DFT results

Task: estimate the r²SCAN+rVV10 result for Al<sub>5</sub>Ir<sub>2</sub>NiCo<sub>2</sub> in P1 (Cm site ordering).
Answer: average DOS within approximately ±0.4 eV of the Fermi level 0.280 states/eV per atom, DOS spin polarization near E<sub>F</sub> 34.95 % and largest atomic spin magnetic moment 0.997 Bohr magnetons

Q: What does r²SCAN give for Ga<sub>3</sub>Co<sub>4</sub>V in Cmmm (Cmmm site ordering, fraction of unlike pairs = 42%)?
A: The average DOS within approximately ±0.4 eV of the Fermi level is 0.439 states/eV per atom, the DOS spin polarization near E<sub>F</sub> is 32.41 %, the largest atomic spin magnetic moment is 0.840 Bohr magnetons and the total energy with respect to the I4/mmm-ordered phase is 16.24 meV per atom.

Task: estimate the revTPSS result for NbWO<sub>4</sub> in I4<sub>1</sub>md.
Answer: average DOS within approximately ±0.4 eV of the Fermi level 0.330 states/eV per atom

Task: estimate the r²SCAN result for NbMo<sub>2</sub>VO<sub>8</sub> in P2/m.
Answer: average DOS within approximately ±0.4 eV of the Fermi level 0.569 states/eV per atom

Task: estimate the r²SCAN result for Ni<sub>5</sub>Ir<sub>7</sub> in Pmm2 (at the lattice parameters of Co<sub>7</sub>Ni<sub>5</sub>).
Answer: average DOS within approximately ±0.4 eV of the Fermi level 1.044 states/eV per atom

Task: estimate the PBEsol result for Nb4GaO8 in F-43m.
Answer: average DOS within approximately ±0.4 eV of the Fermi level 0.401 states/eV per atom

Q: What does PBEsol give for CuRh2Se4 in Fd-3m (-2.25% biaxial strain in the (100) plane)?
A: The average DOS within approximately ±0.4 eV of the Fermi level is 0.430 states/eV per atom, the elastic strain energy is 6.374 meV per atom and the mean in-plane stress σ<sub>∥</sub> (positive = tensile) is -2.558 GPa.

Task: estimate the BEEF-vdW result for La8Sb2Te4SeS in C2/m.
Answer: average DOS within approximately ±0.4 eV of the Fermi level 0.713 states/eV per atom

Task: estimate the r²SCAN result for Y<sub>5</sub>Se<sub>7</sub> in C2/m.
Answer: average DOS within approximately ±0.4 eV of the Fermi level 0.200 states/eV per atom

Task: estimate the r²SCAN+SOC result for Ga<sub>7</sub>N<sub>3</sub>As<sub>4</sub> in R3m.
Answer: average DOS within approximately ±0.4 eV of the Fermi level 0.056 states/eV per atom

Task: estimate the PBEsol result for In6AlP3As4 in R3m (at 2 GPa).
Answer: average DOS within approximately ±0.4 eV of the Fermi level 0.425 states/eV per atom

Task: estimate the vdW-DF3-opt1 result for Pt<sub>3</sub>PdSi<sub>4</sub> in P-1 (-3% strain applied along the [100] axis).
Answer: average DOS within approximately ±0.4 eV of the Fermi level 0.257 states/eV per atom

Task: estimate the rMS-RPBEl result for Ni<sub>2</sub>La<sub>3</sub>S<sub>6</sub> in I4/mmm.
Answer: average DOS within approximately ±0.4 eV of the Fermi level 0.445 states/eV per atom

Task: estimate the HSE06 result for InPdZrLi in P-43m.
Answer: average DOS within approximately ±0.4 eV of the Fermi level 0.214 states/eV per atom

Q: What does PBEsol give for In<sub>2</sub>Cu<sub>8</sub>Sb in C2/m (at the lattice parameters of Ag<sub>8</sub>In<sub>2</sub>Sb)?
A: The average DOS within approximately ±0.4 eV of the Fermi level is 0.374 states/eV per atom.

Task: estimate the PBEsol result for Ca4Ir2RhPtN4 in Fmmm.
Answer: average DOS within approximately ±0.4 eV of the Fermi level 0.372 states/eV per atom

Q: What does r²SCAN give for HgZn<sub>5</sub>Ni<sub>8</sub>Ge<sub>2</sub> in Cmmm?
A: The average DOS within approximately ±0.4 eV of the Fermi level is 0.477 states/eV per atom.

Q: What does r²SCAN give for Y6PbGe3Si4 in P1 (-4.5% biaxial strain in the (001) plane, other dimensions held)?
A: The average DOS within approximately ±0.4 eV of the Fermi level is 0.377 states/eV per atom, the elastic strain energy is 69.11 meV per atom and the mean in-plane stress σ<sub>∥</sub> (positive = tensile) is -12.29 GPa.

Q: What does rev-vdW-DF2 give for SnTi<sub>4</sub>S<sub>6</sub>Se<sub>4</sub> in P3m1 (external pressure of 0.5 GPa)?
A: The average DOS within approximately ±0.4 eV of the Fermi level is 0.316 states/eV per atom.

Q: What does AM05 give for Mn4FeRu3Ni4Ga4 in P-43m?
A: The average DOS within approximately ±0.4 eV of the Fermi level is 0.738 states/eV per atom, the DOS spin polarization near E<sub>F</sub> is 47.92 % and the largest atomic spin magnetic moment is 3.040 Bohr magnetons.

Q: What does PBEsol give for PbSnIn<sub>2</sub>Cu<sub>8</sub>Sb<sub>4</sub> in Cmmm (at the lattice parameters of Au<sub>8</sub>In<sub>2</sub>SnPbSb<sub>4</sub>)?
A: The average DOS within approximately ±0.4 eV of the Fermi level is 0.529 states/eV per atom.

Q: What does HSE06 give for Cu<sub>6</sub>Co<sub>3</sub>TiZr<sub>2</sub> in Fmmm?
A: The average DOS within approximately ±0.4 eV of the Fermi level is 0.256 states/eV per atom.

Task: estimate the r²SCAN result for Ga<sub>5</sub>AlCu<sub>2</sub>Ni<sub>2</sub>Ir<sub>2</sub> in I4mm (external pressure of 8 GPa).
Answer: average DOS within approximately ±0.4 eV of the Fermi level 0.267 states/eV per atom

Task: estimate the HSE06 result for Co<sub>6</sub>TiSi<sub>5</sub> in Cmmm (external pressure of 3 GPa).
Answer: average DOS within approximately ±0.4 eV of the Fermi level 0.163 states/eV per atom, DOS spin polarization near E<sub>F</sub> 98.20 % and largest atomic spin magnetic moment 1.221 Bohr magnetons